{"formula": "BeZn5SSe5", "sg": "Pm", "xc": "DFT-r2SCAN", "remark": "without LO-TO splitting", "ω_max(Γ) [1/cm]": 473}